trigonal Zr2Ni4ZnAl(10-10) surface [No. 164], slab thickness = 10.5 Å | HISS (remark: doubtful: it includes the strain energy of another functional's geometry) | γ_surf 2.40 J m-2
pseudobrookite-type dialuminium titanium pentaoxide, substitutional Mo on the Ti site (Mo_Ti), 1-in-6 replacement | MS0 | computed maximum bandgap in the neighbourhood of the Fermi energy 2.125 eV | computed energy separation between the highest filled and lowest empty states 1.402 eV
ZrCuGa [P-6m2], neutral Ga-on-Zr antisite (site 2 of 2), 36-atom cell, from the pure elements | hybrid DFT (HSE06) (remark: doubtful: it includes the strain energy of another functional's geometry) | defect formation enthalpy ΔH_f 2.05 eV
anti-CdCl2-type yttrium hypocarbide(10-11) surface, slab thickness = 6.1 Å | DFT (PBEsol) | average DOS within approximately ±0.2 eV of the Fermi level 1.340 states/eV per atom
Pd2AuZn, (110)-cut slab, thickness of about 9 Å, with substitution of the outermost Au by Mg | DFT (r2SCAN) | average DOS within approximately ±0.2 eV of the Fermi level 0.349 states/eV per atom
tetragonal copper zinc tin sulphide [No. 112], neutral Sn vacancy (V_Sn), supercell size: 32 atoms | DFT (r2SCAN) | average outward breathing displacement of the defect's nearest neighbours -0.053 Å | maximum atomic displacement in the host lattice 0.142 Å
rhombohedral Ba2AuO2I [No. 166], neutral I-on-Au antisite defect (I_Au), supercell size: 24 atoms | DFT (LDA) | computed maximum bandgap in the neighbourhood of the Fermi energy 2.119 eV | computed energy separation between the highest filled and lowest empty states 2.119 eV
Hf10Ga6C [P-31m], (11-20) surface, 7.9 Å film | DFT (r2SCAN) | average DOS within approximately ±0.2 eV of the Fermi level 0.810 states/eV per atom
monoclinic Rh9BiP5 [No. 3], pair in the far arrangement | CHGNet 0.3.0 (machine-learned potential) (remark: doubtful: it relaxed to a cell whose proportions differ from the given one's by over 8%) | pair interaction energy (negative = attractive) 0.286 eV
rhombohedral InGa4Al3Sb8 [No. 160], substitutional Pb on the Ga site (Pb_Ga) (site 4 of 4), 1-in-16 replacement | TM (remark: doubtful: it includes the strain energy of another functional's geometry) | ΔE_sub 1.27 eV
tetragonal CaY2Zn2(100) surface [No. 127], slab thickness = 12.3 Å | DFT (r2SCAN) | E_vac − E_F 3.44 eV
rhombohedral CoCuAl3 [No. 160] | PBEsol+DMFT | maximum long-time d-shell magnetic moment in the paramagnetic phase 0.426 μ_B | instantaneous d-shell moment (maximum over sites) 1.456 μ_B
Mg2LaSnGe, (100)-cut slab, thickness of about 9 Å, with substitution of the outermost Mg by In | DFT (PBEsol) | computed band gap E_g 0.00 eV
Sr4OCl6 [P63mc] | DFT (r2SCAN) | computed maximum bandgap in the neighbourhood of the Fermi energy 5.346 eV | computed energy separation between the highest filled and lowest empty states 5.346 eV
tetragonal CoAlGe [No. 129], substitutional Pb on the Ge site (Pb_Ge), 1-in-8 replacement | DFT (LDA) | average DOS within approximately ±0.4 eV of the Fermi level 0.542 states/eV per atom | spin polarisation of the electronic states near the Fermi level 3.10 % | total spin magnetic moment of the cell 3.043 μ_B | highest spin moment of any atom 0.401 μ_B
monoclinic AcLaTl2Te2Se2 [No. 10] | DFT (PBEsol) | hole eff. mass (directional harmonic avg.) 0.250 m_e | G_Hill 18.05 GPa | Young's modulus (Voigt–Reuss–Hill average) 45.86 GPa | Γ-point frequency of the computational cell's topmost phonon branch 136.8 1/cm | energy of mixing ΔE_mix (reference states: AcLaTl2Se4 and AcLaTl2Te4, both in space group P2/m) 31.18 meV atom⁻¹ | ν_H 0.271
MgZnSi2Sb2As2 [C2] | hybrid DFT (HSE06) | average volume per atom 25.6 A^3/atom
LaNiGeN [P4/nmm], neutral Ni-on-Ge antisite, 32-atom cell | DFT (LDA) | average DOS within approximately ±0.4 eV of the Fermi level 0.498 states/eV per atom
monoclinic Ga3Al2P2As3 [No. 5] | GFN1-xTB (tight binding) | B_0 64 GPa
monoclinic Pt2SnSb3 [No. 6], neutral Sb vacancy (V_Sb) (site 3 of 3), supercell size: 24 atoms | DFT (r2SCAN) | average outward breathing displacement of the defect's nearest neighbours 0.092 Å | maximum atomic displacement in the host lattice 0.164 Å
tetragonal TiVRu [No. 107], substitutional Nb on the Ti site (Nb_Ti), 1-in-9 replacement | PET-OMAD-S (machine-learned potential) | ΔE_sub 0.62 eV
tetragonal TiNb(110) surface [No. 139], slab thickness = 4.9 Å | DFT (PBEsol) | average DOS within approximately ±0.2 eV of the Fermi level 1.268 states/eV per atom
rhombohedral In2Ga2PSb3 [No. 166], neutral Ga-on-Sb antisite defect (Ga_Sb) (next to 6 Ga), pure-element reservoirs, 32-atom supercell | DFT (LDA) (remark: doubtful: it includes the strain energy of another functional's geometry) | defect formation enthalpy ΔH_f 0.16 eV
tetragonal SrCa3Zn2 [No. 99], substitutional Cu on the Zn site (Cu_Zn) (next to 4 Ca and 4 Sr), 1-in-8 replacement | DFT (PBEsol) | average DOS within approximately ±0.4 eV of the Fermi level 0.837 states/eV per atom